Calculated properties

HSE06 on r2SCAN+rVV10 geometries run on a free-standing (110) film of 4 cation layers cut from tetragonal (P42/nmc) HfO2, indexed on a 3.6 × 3.6 × 5.2 Å cell, with 2 × (O replaced by 2 F) on each face per 26 Å² cell (remark: not checked against measurements) finished: bulk energy difference ΔE, parent phase minus monoclinic (P21/c) phase = 154.7 meV per cation